Lu2BC2 (space group I4/mmm); DFT (r2SCAN); calculated density: 9.55 g/cm^3; E_hull (compound itself excluded from the hull): 6 meV per atom; density of states at the Fermi level: 0.36 per eV per atom